DFT results

DFT-r2SCAN predicts that CaIO6Sc (P-31c) has a density of 4.27 g/cm³, an energy above competing phases of -34 meV/atom and a cohesive energy of 4.79 eV/atom.